When B on Si's site next to Pt on Si's site in diamond cubic Si (Fd-3m) (charge 0, spin 1/2, about C3v symmetry, nucleus: Si with 1 B at 2.07 Å and 3 Si at 2.38 to 2.40 Å, 2.07 Å from the atom with the most spin, mean of 3 alike) is calculated with HSE (remark: rough, as it's sensitive to the k-mesh; the isotropic part lacks core polarization), the principal ²⁹Si hyperfine value (smallest in size) is 13.6 MHz, the principal ²⁹Si hyperfine value (middle in size) is 14.4 MHz and the principal ²⁹Si hyperfine value (largest in size) is 15.9 MHz.
When substitutional Co on the Si site (CoSi) in 4H-SiC (P6<sub>3</sub>mc, no. 186) (4H polytype, charge -1, spin 2, on the hexagonal site of Si, about Cs symmetry, nucleus: Si with 4 C at 1.84 to 1.90 Å, 3.08 Å from the atom with the most spin) is calculated with HSE (remark: the ground state is unsure; the isotropic part lacks core polarization), the principal ²⁹Si hyperfine value (smallest in size) is -1.66 MHz, the principal ²⁹Si hyperfine value (middle in size) is -2.26 MHz and the principal ²⁹Si hyperfine value (largest in size) is -4.01 MHz.
When a C–B defect pair (CSi–BSi) in quartz (SiO<sub>2</sub>) (P3<sub>2</sub>21, no. 154) (charge 0, spin 1/2, about C1 symmetry, nucleus: Si with 4 O at 1.60 to 1.66 Å, 1.66 Å from the atom with the most spin) is calculated with HSE (remark: the isotropic part lacks core polarization), the principal ²⁹Si hyperfine value (smallest in size) is 38.1 MHz, the principal ²⁹Si hyperfine value (middle in size) is 39.3 MHz and the principal ²⁹Si hyperfine value (largest in size) is 41.4 MHz.
When a Si vacancy (VSi) in β-Si<sub>3</sub>N<sub>4</sub> (P6<sub>3</sub>/m, no. 176) (charge -1, spin 1/2, about C1 symmetry, nucleus: Si with 4 N at 1.73 to 1.74 Å, 3.92 Å from the atom with the most spin) is calculated with HSE (remark: the isotropic part lacks core polarization), the principal ²⁹Si hyperfine value (smallest in size) is 1.64 MHz, the principal ²⁹Si hyperfine value (middle in size) is 3.00 MHz and the principal ²⁹Si hyperfine value (largest in size) is 3.30 MHz.